Computed values

decomposition CH2N* → CH2* + N* over Si-terminated PtSi(011), indexed with b < a < c by harmonic transition-state theory on optB88-vdW//rev-vdW-DF2 (remark: the same calculation in rev-vdW-DF2 missed its lab check on barriers; the surface itself rearranges; a much lower path may exist) -> log10 of the forward rate constant in s⁻¹ at 200 °C -10.5, log10 of the forward rate constant in s⁻¹ at 300 °C -6.5, log10 of the forward rate constant in s⁻¹ at 400 °C -3.7
Ga-Zn-O in the amorphous phase (Ga:Zn at. ratio 5:1), O atom (bonded to 2 Ga and 1 Zn at 1.85 to 1.91 Å), defect-free, quenched sample 2 by LAK on r²SCAN geometries (remark: such values missed their lab check; a learned potential made the glass) -> C_Q(¹⁷O) 5.16 MHz
amorphous Hf2Si2O5N2, reaction Si-N + HF → Si-F + H-N of one molecule with one Si-N bond, at one 1.71 Å bond picked for a low transition state, with the attacked Si bonded to 1 O and 3 N, and the leaving N to 1 Si and 2 Hf at angles of 122° and 130° to the bond, before the molecule comes by r²SCAN+rVV10 (remark: a learned potential made the glass) -> q_Bader(attacked Si) 3.12 e, QTAIM charge of the leaving N atom -1.92 e
gaseous BFBr, name: bromofluoroboron by ωB97X-D3(BJ) -> B-F internuclear distance 1.303 angstrom, B-Br internuclear distance 1.909 angstrom, Br–B–F valence angle 123 degrees
Al in Fm-3m, W-O pair (W on Al's site and interstitial O), 108-site supercell, 3.44 Å apart, sharing 2 host neighbours, O beside 4 Al by DFT-r2SCAN (remark: not checked against measurements; may not be converged with the k-mesh) -> binding energy (positive for attraction) 0.012 eV
the gas-phase dissociative electron attachment e⁻ + In(CF3)2 → In(CF3) + CF3⁻ by PBE0-D3(BJ)//ωB97X-D3(BJ) (remark: not checked against measurements) -> thermodynamic energy threshold E_thr at 0 K -0.66 eV
pair of neutral He and Mo atoms in vacuum, lowest electronic state found, classical scattering by the repulsive part of the potential, by centre-of-mass energy by scalar-relativistic ωB97M-V (remark: not checked against measurements) -> σm at 100 eV 1.60 Å², σm at 300 eV 0.810 Å², σm at 1000 eV 0.325 Å², σm at 3000 eV 0.113 Å²
amorphous InGaZnO4, O atom (bonded to 1 In, 1 Ga and 2 Zn; 2.97 Å from the defect) at interstitial H (charge +1; as a hydroxyl; nearest metals Ga at 2.3 Å, Ga at 2.4 Å, Zn at 2.6 Å, Zn at 2.6 Å and Ga at 2.9 Å) by DFT-r2SCAN (remark: not checked against measurements; a learned potential made the glass; without the cell's charged background, about 0.2 eV higher per unit of positive charge; with the core hole its sign may differ) -> initial-state ΔBE(O 1s) vs. the O mean in the defect-free film 0.09 eV, O 1s BE shift (initial state only, same atom, defective minus pristine) 0.08 eV
gas-phase dissociative ionization e⁻ + PMe2(NHtBu) → PMe(NHtBu) + CH3⁺ + 2 e⁻ by PBE0-D3(BJ)//ωB97X-D3(BJ) (remark: not checked against measurements) -> thermodynamic energy threshold E_thr at 0 K 12.84 eV
bare TiC(100), reaction HfCl4 → HfCl3* + Cl* at a full inhibitor layer of butanethiol (bound by BuSH → C4H9S* + H*; 2.5 per nm²), 1.21 nm² cell by r²SCAN+rVV10 (remark: not checked against measurements; an unconfirmed saddle) -> apparent activation energy relative to the separated reactants -1.57 eV, activation barrier from the adsorbed state 1.00 eV, increase in TS energy caused by the inhibitor, relative to the uninhibited surface, each at its best site -0.48 eV
gas-phase reaction SbMe2I → SbMe2 + I by PBE0-D3(BJ) -> bond dissociation enthalpy at 298 K 235.1 kJ/mol, ΔS(298 K, 1 bar) for the reaction 125 J/(mol K)
gas-phase abstraction Cu(acac)2 + CH3 → Cu(CH3C(O)CHC(CH2)O)(acac) + CH4, acac: acetylacetonate by ωB97M-V//ωB97X-D3(BJ) (remark: this method missed its lab check on activation energies) -> enthalpy of activation at 298 K (triplet pathway, from separated reactants) 40.4 kJ/mol
amorphous In-Ga-Zn oxide (In:Ga:Zn = 2:1:2), In atom (bonded to 5 O; 3.82 Å from the defect) at an O vacancy (charge 0; the missing O was bonded to 3 In and 1 Ga; nearest metals Ga at 1.8 Å, In at 2.0 Å, In at 2.4 Å, In at 2.5 Å and Ga at 3.5 Å) by DFT-r2SCAN (remark: such values missed their lab check, which had only other elements; a learned potential made the glass) -> nuclear quadrupole interaction constant C_Q(¹¹⁵In) 195 MHz, EFG asymmetry parameter η 0.89
gas-phase dissociative ionization e⁻ + TaCl3(OtBu) → TaCl2(OtBu) + Cl⁺ + 2 e⁻ by ωB97M-V//ωB97X-D3(BJ) (remark: not checked against measurements; spin-contaminated) -> thermodynamic energy threshold E_thr at 0 K 17.22 eV
transfer of one N(CH3)2 ligand from adsorbed Mo(N(CH3)2)2 to the Mo(321) surface (leaving adsorbed Mo(N(CH3)2)) by rev-vdW-DF2 (remark: this method puts whole depositions too far uphill) -> ΔE of reaction with adsorbates at infinite separation -0.42 eV
NiCp(NO) adsorbed on Ni/Si-terminated NiSi(010) (axes b < a < c) by rev-vdW-DF2 -> nearest-neighbour Ni_ads–Si_surf distance 2.35 angstrom, shortest Ni_ads–Ni_surf distance 2.59 angstrom, nearest-neighbour N_ads–Si_surf distance 1.84 angstrom, nearest-neighbour N_ads–Ni_surf distance 2.01 angstrom, nearest-neighbour O_ads–Si_surf distance 1.73 angstrom, length of the longest Ni-C bond within the adsorbed species 2.17 angstrom
Cu2O(100) with bridging OH at an areal density of 5.6/nm², standing in for copper's native oxide, reaction [C6H6N]* + Hf(NMe2)4 → NMe2* + [C6H6N]Hf(NMe2)3 (Hf(NMe2)4 = tetrakis(dimethylamido)hafnium) at a full inhibitor layer of aniline (bound by aniline + OH* → C6H6N* + H2O; 4.2 per nm²), 1.43 nm² cell, gas at 10 Pa by transition-state theory on optB88-vdW//r²SCAN+rVV10 (remark: not checked against measurements; a surface atom is drawn up, over an unknown barrier; an inhibitor lifts off the surface, over an unknown barrier; from a constrained structure, not a true saddle; with estimated vibrations) -> Arrhenius parameter Ea for the rate constant from the adsorbed state at 250 °C 3.86 eV, log10 of the forward rate constant from the adsorbed state (s⁻¹) at 250 °C -27.3, log10 of the reaction probability at 250 °C -38.6
α-cristobalite SiO2(101) surface with 4.9 single silanol groups per nm², Al atom (in C3H7AlO; bonded to O, and to 2 O of the surface) of the adsorbed product of the step O-AlMe(OiPr)* + H → O-Al(OiPr)* + CH4 (earlier: AlMe2(OiPr) monomer binds at O-H and loses Me as CH4), coverage 0.61 per nm² by r²SCAN ΔSCF on r²SCAN+rVV10 geometries (remark: its lab check passed, but had no case like this; its calibration, in a metal, may not carry over; the product may have lower forms) -> Al 2p3/2 XPS binding energy referred to the vacuum level of the surface before adsorption and calibrated to a single measured peak 80.02 eV
C at the (10-13)[1-210] symmetric tilt grain boundary of hcp Ru, one solute atom per 0.67 nm² by RPBE (remark: the same calculation in r2SCAN missed its lab check) -> min E_seg vs. interstitial solute in bulk Ru (E_seg < 0: segregation favored) -1.19 eV
SiGe:Al (F-43m, N_Al = 7.3×10²⁰ cm⁻³, 3.12% of Si sites), ordered alloy, periodic array of neutral dopants, at the undoped r2SCAN lattice, no spin-orbit coupling by HSE06 on r²SCAN geometries (remark: not checked against measurements) -> relative band velocity at EF (doped/undoped, with the dopant-array band-folding correction) 0.99, spectral weight retained by the unfolded band at EF 92 %, Al contribution to the band at the Fermi level 2.5 %, band weight on replaced host atom (undoped, at FS) 1.3 %
gaseous MoCl5(AsH3), name: (arsine)pentachloromolybdenum by ωB97M-V//ωB97X-D3(BJ) (remark: not checked against measurements; far from the other functionals) -> VIE 9.08 eV, adiabatic EA 4.20 eV, vertical detachment energy of the anion 4.38 eV
amorphous Al2O3 surface with an OH density of 7.2 nm⁻², reaction O-H* + HfCp(OMe)3 → O-Hf(OMe)3* + CpH (HfCp(OMe)3 = (cyclopentadienyl)trimethoxohafnium), 1.11 nm² cell by r²SCAN+rVV10 (remark: this method missed its lab check on barriers; a higher saddle may lie on the way; a lower path may exist; crowded by its periodic images; one patch of a glass that a learned potential made; other bonds change too; the slab has a lower form) -> activation barrier from the adsorbed state 1.05 eV, apparent activation energy relative to the separated reactants -0.98 eV
amorphous In-Ga-Zn oxide (In:Ga:Zn = 2:1:3), O atom (bonded to 2 In and 1 Zn; 2.46 Å from the defect) at an O vacancy holding two H (charge +2; as one H on metal and a hydroxyl; the missing O was bonded to 1 In and 3 Zn; nearest metals Zn at 1.7 Å, Zn at 2.2 Å, Zn at 2.2 Å, In at 2.5 Å and Zn at 3.0 Å) by DFT-r2SCAN (remark: not checked against measurements; a learned potential made the glass; without the cell's charged background, about 0.2 eV higher per unit of positive charge; with the core hole its sign may differ) -> initial-state ΔBE(O 1s) vs. the O mean in the defect-free film -0.18 eV, O 1s BE shift (initial state only, same atom, defective minus pristine) 0.37 eV
TiCl(OH)2 + Cl⁺ + 2e⁻ channel in the electron ionization of gas-phase TiCl2(OH)2 by B2GP-PLYP-D3(BJ)//ωB97X-D3(BJ) (remark: not checked against measurements) -> thermodynamic energy threshold E_thr at 0 K 16.99 eV
amorphous Si3N4 surface with 4.3 NH2 nm⁻² and 4.3 NH nm⁻², CF3COOH adsorbed, 1.16 nm² cell, gas at 10 Pa by transition-state theory on HSE06-D3(BJ)//r²SCAN+rVV10 (remark: not checked against measurements; one patch of a glass that a learned potential made; the slab has a lower form) -> log10 of the equilibrium fractional coverage of the molecular (non-dissociated) precursor state at 250 °C, ignoring its reactions -4.8
gas-phase dissociation InMe2(nBu) → InMe(nBu) + CH3 by ωB97M-V//ωB97X-D3(BJ) (remark: not checked against measurements) -> D_0 2.76 eV
S-site Mo in free-standing 2H-WS2 single layer by r²SCAN+rVV10 -> favoured charge state q for EF in the middle of the gap 0.00 e
In-Zn-O in the amorphous phase (In:Zn at. ratio 5:1), O atom (bonded to 3 In and 1 Zn; 3.58 Å from the defect) at interstitial H (charge -1; as a hydroxyl; nearest metals In at 2.4 Å, In at 2.7 Å, In at 2.7 Å, In at 2.7 Å and In at 2.8 Å) by DFT-r2SCAN (remark: not checked against measurements; a learned potential made the glass; it may ionize in a larger cell; metals trap two of the electrons, and in HSE06 such forms are almost never as stable as charge +1; without the cell's charged background, about 0.2 eV higher per unit of positive charge; with the core hole its sign may differ) -> initial-state ΔBE(O 1s) vs. the O mean in the defect-free film 0.20 eV, O 1s BE shift (initial state only, same atom, defective minus pristine) 0.06 eV
Ti(NH3)I4* → Ti(NH2)(HI)I3* on N/Ti-terminated TiN(100) by harmonic transition-state theory on optB88-vdW//rev-vdW-DF2 (remark: the same calculation in rev-vdW-DF2 missed its lab check on barriers; further bonds break past the saddle) -> log10 of the forward rate constant in s⁻¹ at 200 °C -8.4, log10 of the forward rate constant in s⁻¹ at 300 °C -4.6, log10 of the forward rate constant in s⁻¹ at 400 °C -1.8
the gas-phase dissociation EtOH → CH2OH + CH3, parent molecule: ethanol by B2GP-PLYP-D3(BJ)//ωB97X-D3(BJ) (remark: not checked against measurements) -> D_0 3.58 eV
amorphous In-Ga-Zn oxide (In:Ga:Zn = 5:1:6), O atom (neighbours Zn at 2.00 Å (which has 4 O), In at 2.04 Å (4 O), Zn at 2.05 Å (4 O)), defect-free, quenched sample 4, 1 eV broadening, energy scale calibrated to ZnO's measured peak by r²SCAN with half a core hole (remark: such values missed their lab check; a learned potential made the glass) -> O K-edge absorption onset at a cross section of 0.25 Mb 530.60 eV, O K-edge absorption centroid position in the 528–548 eV window 538.30 eV, E_peak (O K-edge XAS, peak 1 of 3) 533.9 eV, position of the 2nd of 3 oxygen K-edge absorption peaks 536.7 eV, E_peak (O K-edge absorption, peak 3 of 3) 544.7 eV
non-crystalline Si4O5N2, reaction Si-N + NH3 → Si-NH2 + H-N of one molecule with one Si-N bond, at one 1.81 Å bond picked for a low transition state, with the attacked Si bonded to 2 O and 2 N, and the leaving N to 3 Si at angles of 86° and 150° to the bond, in the product by r²SCAN+rVV10 (remark: a learned potential made the glass) -> separation between the Si under attack and the departing N 2.75 angstrom, d(Si–N) between the attacked atom and the N from the molecule 1.70 angstrom, distance between the N of the molecule and the transferred H 3.09 angstrom, N···H distance (leaving atom to transferred atom) 1.02 angstrom